Computed values

At the r2SCAN+rVV10 level, a free-standing (001) slab of polar orthorhombic (Pca21) HfO₂ with 6 cation layers (polar axis c, 1×2 cell, with 2 × (OH⁻ added on the positive face and H⁺ added on the negative face), doped with 1 Ca for Hf and 1 O vacancy per 52 Å² cell, dopants in the outermost cation layer at the polarization's negative face) (remark: this method missed its lab check) shows a segregation energy from the film's middle (negative if favorable) of -0.993 eV per Ca.

According to HISS, an O vacancy plus added NH near the interface between amorphous SiO₂ and the amorphous InGaZnO₄ beneath it (0.8 Å into the amorphous InGaZnO4 from interface 1) (remark: one site in one model; a lower structure may be missing; not checked against measurements) has a binding energy relative to an isolated NH radical (positive if bound) with the Fermi level at the conduction band minimum of amorphous InGaZnO₄ of 5.67 eV.

According to DFT-HSE06, a substitutional H impurity at the P site in zincblende aluminum monophosphide has a shortest H–Al bond length, q = 0 of 1.69 Å, an off-center displacement of H (charge state 0) of 1.36 Å, a shortest H–Al bond length, q = -1 of 1.78 Å and an off-center displacement of H (charge state -1) of 1.27 Å.

According to rev-vdW-DF2 on r2SCAN+rVV10 geometries, Ru single atom on pristine 1H-phase MoTe₂ monolayer, free-standing (remark: not checked against measurements; a trap on the path costs more to leave) has a through-plane migration barrier across the sheet from the landing site of 0.51 eV.

According to RPBE on rescaled rev-vdW-DF2 geometries, Al in place of one Si atom 3.5 Å below the Ni-terminated δ-Ni2Si(100) surface (axes b < a < c) (remark: the same calculation in rev-vdW-DF2 missed its lab check on pure metals; the clean slab may be magnetic) has a substitutional energy of Al at the Si site (μ_Al and μ_Si from the pure solids) of 0.12 eV.

According to HSE06 ΔSCF on r2SCAN+rVV10 geometries, a Cl atom (in ClH2Si; bonded to Si, and to Ga of the surface) of reacted SiH2Cl2 (split into ClH2Si (on Ga and N) and Cl (on Ga)) on bare GaN(10-10) (coverage 1.01 per nm²) (remark: not checked against measurements; other products may be lower) has a chemical shift ΔEb of the chlorine 2p3/2 binding energy relative to chlorine bonded to silicon in SiH₂Cl₂ vapour of -1.35 eV.

According to harmonic transition-state theory on RPBE//rev-vdW-DF2, the reaction Mo((CH3)3CN)(NH)* → Mo((CH3)3CNH)N* on Mo/N-terminated β-Mo2N(001) (remark: the program warned about an electronic state) has a log10 of the rate constant of the forward reaction in s⁻¹ at 200 °C of -17.2, a log10 of the rate constant of the forward reaction in s⁻¹ at 300 °C of -11.9 and a log10 of the rate constant of the forward reaction in s⁻¹ at 400 °C of -8.3.

According to rev-vdW-DF2 on r2SCAN+rVV10 geometries, one CO2 molecule in amorphous-phase SiO₂ (at one cell's bottleneck, in a ring of 7 Si and 7 O atoms, centred 2.06 Å from the nearest atom of the undisturbed glass, closest contact C to O 2.55 Å) (remark: not checked against measurements; a learned potential made the glass) has a permeation activation energy EP (maximum along the most favorable pathway through the glass, measured from the free gas) of 0.77 eV and a migration barrier from the lowest-energy site to the highest saddle point on the most favorable path through the glass of 1.14 eV.

According to CCSD(T)//ωB97X-D3(BJ), electron-impact polar dissociation of ClF gas to F⁻ + Cl⁺ (remark: not checked against measurements) has a thermochemical reaction threshold ΔE(0 K) of 12.09 eV.

According to PBE0-D3(BJ)//ωB97X-D3(BJ), the gas-phase electron-impact dissociative ionization e + SiF(NH₂)₃ → Si(NH₂)₃⁺ + F + 2e (remark: not checked against measurements) has a thermochemical reaction threshold ΔE(0 K) of 12.19 eV.

According to DFT-HSE06, a substitutional P impurity at the Al site in aluminium nitride (charge -1, spin 1/2, about Cs symmetry, nucleus: Al with 4 N at 1.87 to 1.94 Å, 3.09 Å from the atom with the most spin, mean of 2 alike) (remark: this charge is never the stable one; the isotropic part lacks core polarization) has an a_iso(²⁷Al) of 6.60 MHz and a b(²⁷Al) = (A∥ − A_iso)/2 of 0.69 MHz.

According to r2SCAN ΔSCF on HSE06 geometries, the mean line of the regular Ge atoms inside the amorphous GeO2 in a stack of GeO₂/Ge(111) (remark: one small model of the interface; includes this model's interface dipole) has a Ge 2p binding energy shift relative to the average inside the Ge layer of 2.21 eV.